Calculated properties

Q: What does DFT-HSE06 give for the complex formed by O on the C site and antisite C on the Si sublattice in 4H-carborundum (in its lowest form at each charge) (remark: not checked against measurements)?
A: The ε(+1/0) − E_VBM at ΔV/V = -1.5% (hydrostatic) is 2.473 eV, the ε(+1/0) − E_VBM at ΔV/V = +1.5% (hydrostatic) is 2.465 eV, the defect level E(+1/0) − Ev, (001) biaxial strain of -2% is 2.386 eV, the defect level E(+1/0) − Ev, (001) biaxial strain of +2% is 2.355 eV, the Fermi level above EV at which the stable charge state changes between +1 and 0, for the lowest-energy defect orientation at -1% strain under uniaxial stress along [100] is 2.395 eV and the Fermi level above EV at which the stable charge state changes between +1 and 0, for the lowest-energy defect orientation at +1% strain under uniaxial stress along [100] is 2.425 eV.

Q: What does DFT-HSE06 give for Te on the O site in monoclinic hafnium(IV) oxide (P2₁/c, no. 14) (in its lowest form at each charge) (remark: the supercell may bias an open shell's anisotropy; not checked against measurements)?
A: The ε(0/-1) − E_VBM at ΔV/V = -1.5% (hydrostatic) is 5.416 eV, the ε(0/-1) − E_VBM at ΔV/V = +1.5% (hydrostatic) is 5.336 eV, the defect level E(0/-1) − Ev, (001) biaxial strain of -2% is 5.426 eV, the defect level E(0/-1) − Ev, (001) biaxial strain of +2% is 5.348 eV, the thermodynamic transition level ε(0/-1) relative to the valence band maximum, uniaxial stress along [100] giving -1% strain is 5.418 eV and the thermodynamic transition level ε(0/-1) relative to the valence band maximum, uniaxial stress along [100] giving +1% strain is 5.320 eV.

Task: estimate the DFT-HSE06 result for Ir on the Al site in wurtzite aluminium nitride (P6₃mc, no. 186) (in its lowest form at each charge) (remark: not checked against measurements).
Answer: ε(+1/0) − E_VBM at ΔV/V = -1.5% (hydrostatic) 2.313 eV, ε(+1/0) − E_VBM at ΔV/V = +1.5% (hydrostatic) 2.267 eV, defect level E(+1/0) − Ev, (001) biaxial strain of -2% 2.531 eV, defect level E(+1/0) − Ev, (001) biaxial strain of +2% 2.013 eV, Fermi level above EV at which the stable charge state changes between +1 and 0, for the lowest-energy defect orientation at -1% strain under uniaxial stress along [100] 2.381 eV and Fermi level above EV at which the stable charge state changes between +1 and 0, for the lowest-energy defect orientation at +1% strain under uniaxial stress along [100] 2.273 eV